We ran DFT-HSE06 on K5LiO2S (space group No. 123) and found that its calculated least direct gap is 2.54 eV and its calculated band gap with spin-orbit coupling is 2.51 eV.
When Rb2MoI5Br (space group No. 42) is calculated with DFT-HSE06, the calculated least direct gap is 0.17 eV.
We ran DFT-HSE06 on CaP2N4 (space group No. 9) and found that its calculated least direct gap is 5.22 eV and its calculated band gap with spin-orbit coupling is 5.00 eV.
We ran DFT-HSE06 on Ag3TcCl7 (space group No. 8) and found that its calculated least direct gap is 2.02 eV.
When Pr5C2Br8 (space group No. 2) is calculated with DFT-HSE06 (remark: 4f levels left out), the calculated least direct gap is 0.89 eV.
When CaBi2O(BO3)2 (space group No. 62) is calculated with DFT-HSE06, the calculated least direct gap is 4.38 eV, the calculated band gap with spin-orbit coupling is 3.84 eV and the calculated least direct gap with spin-orbit coupling is 3.84 eV.
When Li3ZrCl7 (space group No. 8) is calculated with DFT-HSE06, the calculated least direct gap is 4.61 eV and the calculated band gap with spin-orbit coupling is 4.60 eV.
When GdAuSe2 (space group No. 113) is calculated with DFT-HSE06, the calculated least direct gap is 1.10 eV and the calculated band gap with spin-orbit coupling is 1.09 eV.